Simulation summary

## Nb5Ni [Cmmm]
DFT (r2SCAN) results
colour CIELAB (L*): 87
colour CIELAB (a*): 0.00
colour CIELAB (b*): 5
colour CIELAB (C*): 5